First-principles data

detailed balance with unit sticking on r2SCAN+rVV10//rev-vdW-DF2 run on W(CO)6 adsorbed on the Si-terminated (112) surface of tetragonal WSi2 (remark: the same calculation in rev-vdW-DF2 missed its lab check on binding energies) finished: log10 of the desorption rate constant in s⁻¹ (200 °C) = 8.9, log10 of the desorption rate constant in s⁻¹ (300 °C) = 10.5, log10 of the desorption rate constant in s⁻¹ (400 °C) = 11.6